Computed values

a learned potential, on a structure that the potential relaxed and DFT didn't gives AgAuS [Cmcm] a volume by a learned potential, on a structure that it relaxed and DFT didn't of 19.96 Å³ per atom, a formation energy by a learned potential, on a structure that it relaxed and DFT didn't of -0.020 eV per atom and an energy above rivals by a learned potential, on a structure that it relaxed and DFT didn't of 32 meV per atom.
a learned potential, on a structure that the potential relaxed and DFT didn't predicts that BePt₃Li₃B [#174] has a volume by a learned potential, on a structure that it relaxed and DFT didn't of 11.76 Å³ per atom, a formation energy by a learned potential, on a structure that it relaxed and DFT didn't of -0.533 eV per atom and an energy above rivals by a learned potential, on a structure that it relaxed and DFT didn't of 28 meV per atom.
a learned potential, on a structure that the potential relaxed and DFT didn't predicts that Li₅Si₂B [#166] has a volume by a learned potential, on a structure that it relaxed and DFT didn't of 14.45 Å³ per atom, a formation energy by a learned potential, on a structure that it relaxed and DFT didn't of -0.166 eV per atom and an energy above rivals by a learned potential, on a structure that it relaxed and DFT didn't of 104 meV per atom.
a learned potential, on a structure that the potential relaxed and DFT didn't predicts that CuPd₆Y₂Lu₇ [#12] has a volume by a learned potential, on a structure that it relaxed and DFT didn't of 22.06 Å³ per atom, a formation energy by a learned potential, on a structure that it relaxed and DFT didn't of -0.750 eV per atom and an energy above rivals by a learned potential, on a structure that it relaxed and DFT didn't of 18 meV per atom.
a learned potential, on a structure that the potential relaxed and DFT didn't gives Be₂Ti₂Si [#43] a volume by a learned potential, on a structure that it relaxed and DFT didn't of 12.36 Å³ per atom, a formation energy by a learned potential, on a structure that it relaxed and DFT didn't of -0.375 eV per atom and an energy above rivals by a learned potential, on a structure that it relaxed and DFT didn't of 99 meV per atom.
a learned potential, on a structure that the potential relaxed and DFT didn't gives MoMgCa₂N₄ [#14] a volume by a learned potential, on a structure that it relaxed and DFT didn't of 13.29 Å³ per atom, a formation energy by a learned potential, on a structure that it relaxed and DFT didn't of -0.983 eV per atom and an energy above rivals by a learned potential, on a structure that it relaxed and DFT didn't of -21 meV per atom.
a learned potential, on a structure that the potential relaxed and DFT didn't predicts that RuY₂H₂ [#139] has a volume by a learned potential, on a structure that it relaxed and DFT didn't of 14.73 Å³ per atom, a formation energy by a learned potential, on a structure that it relaxed and DFT didn't of -0.540 eV per atom and an energy above rivals by a learned potential, on a structure that it relaxed and DFT didn't of 52 meV per atom.
a learned potential, on a structure that the potential relaxed and DFT didn't predicts that Pb₅Ba₃Sb₄ [#123] has a volume by a learned potential, on a structure that it relaxed and DFT didn't of 31.04 Å³ per atom, a formation energy by a learned potential, on a structure that it relaxed and DFT didn't of -0.500 eV per atom and an energy above rivals by a learned potential, on a structure that it relaxed and DFT didn't of 114 meV per atom.
a learned potential, on a structure that the potential relaxed and DFT didn't predicts that HfLiO [#166] has a volume by a learned potential, on a structure that it relaxed and DFT didn't of 11.61 Å³ per atom, a formation energy by a learned potential, on a structure that it relaxed and DFT didn't of -1.960 eV per atom and an energy above rivals by a learned potential, on a structure that it relaxed and DFT didn't of 124 meV per atom.
a learned potential, on a structure that the potential relaxed and DFT didn't predicts that BeNi₃Si₄ [#166] has a volume by a learned potential, on a structure that it relaxed and DFT didn't of 11.86 Å³ per atom, a formation energy by a learned potential, on a structure that it relaxed and DFT didn't of -0.393 eV per atom and an energy above rivals by a learned potential, on a structure that it relaxed and DFT didn't of 5 meV per atom.
a learned potential, on a structure that the potential relaxed and DFT didn't predicts that SnZrH [#129] has a volume by a learned potential, on a structure that it relaxed and DFT didn't of 15.34 Å³ per atom, a formation energy by a learned potential, on a structure that it relaxed and DFT didn't of -0.484 eV per atom and an energy above rivals by a learned potential, on a structure that it relaxed and DFT didn't of 81 meV per atom.
a learned potential, on a structure that the potential relaxed and DFT didn't gives Re₆Sn₂Se₁₁ [#167] a volume by a learned potential, on a structure that it relaxed and DFT didn't of 21.72 Å³ per atom, a formation energy by a learned potential, on a structure that it relaxed and DFT didn't of -0.404 eV per atom and an energy above rivals by a learned potential, on a structure that it relaxed and DFT didn't of 25 meV per atom.
a learned potential, on a structure that the potential relaxed and DFT didn't predicts that SnCuSiP₃ [#9] has a volume by a learned potential, on a structure that it relaxed and DFT didn't of 19.84 Å³ per atom, a formation energy by a learned potential, on a structure that it relaxed and DFT didn't of -0.163 eV per atom and an energy above rivals by a learned potential, on a structure that it relaxed and DFT didn't of 13 meV per atom.
a learned potential, on a structure that the potential relaxed and DFT didn't gives Re₂Si [#62] a volume by a learned potential, on a structure that it relaxed and DFT didn't of 13.72 Å³ per atom, a formation energy by a learned potential, on a structure that it relaxed and DFT didn't of -0.202 eV per atom and an energy above rivals by a learned potential, on a structure that it relaxed and DFT didn't of 25 meV per atom.
a learned potential, on a structure that the potential relaxed and DFT didn't gives TlRb₂Te₆ [#139] a volume by a learned potential, on a structure that it relaxed and DFT didn't of 37.64 Å³ per atom, a formation energy by a learned potential, on a structure that it relaxed and DFT didn't of -0.459 eV per atom and an energy above rivals by a learned potential, on a structure that it relaxed and DFT didn't of 63 meV per atom.
a learned potential, on a structure that the potential relaxed and DFT didn't gives ScLu₅Rb₆F₂₄ [#38] a volume by a learned potential, on a structure that it relaxed and DFT didn't of 19.37 Å³ per atom, a formation energy by a learned potential, on a structure that it relaxed and DFT didn't of -3.925 eV per atom and an energy above rivals by a learned potential, on a structure that it relaxed and DFT didn't of 48 meV per atom.